Computed values

compound, symmetry, case, method, largest local d moment surviving at long times in the paramagnet [μB], highest instantaneous on-site magnetic moment of the d electrons [μB], quasiparticle mass enhancement
(10-10)-oriented Ta5Mo surface, No. 164, 8.0-Å-thick slab, PBEsol+DMFT, 0.121, 1.745, 1.016
VCr8, No. 139, -, PBEsol+DMFT, 0.115, 1.942, 1.237